Calculated properties

PBEsol predicts that rhombohedral BaSrPb$_2$Br$_2$ (space group R$\bar{3}$m, no. 166) (2/2 SL) has a volume of 34.9 Å3/atom.